{"compound": "tantalum ruthenium phosphide (TaRuP)", "space_group": "Pnma, No. 62", "system": "(210) face", "method": "PET-MAD", "non-dissociative N2 adsorption energy for structures optimised and evaluated with a machine-learning interatomic potential [eV]": -0.72}
{"compound": "La-Rh-Pb compound LaRhPb", "space_group": "P-62m, No. 189", "system": "(11-21) face", "method": "PET-MAD", "non-dissociative N2 adsorption energy for structures optimised and evaluated with a machine-learning interatomic potential [eV]": -0.51}
{"compound": "calcium rhodium boride (CaRh3B2)", "space_group": "P6/mmm, No. 191", "system": "(10-11) face", "method": "PET-MAD", "non-dissociative N2 adsorption energy for structures optimised and evaluated with a machine-learning interatomic potential [eV]": -0.90, "MLIP energy of adjacent coadsorbed N2 fragments (MLIP-relaxed structures) [eV]": -1.73}
{"compound": "zirconium osmium palladium arsenide (Zr2OsPdAs2)", "space_group": "P2_1/m, No. 11", "system": "(001) face", "method": "PET-MAD", "non-dissociative N2 adsorption energy for structures optimised and evaluated with a machine-learning interatomic potential [eV]": -0.77}